Simulation summary

At the PBE level, the (100) surface of TiMo5 (P2/m) (8.2 Å film) shows a density of states within about 0.2 eV of the Fermi level of 0.931 states/eV per atom.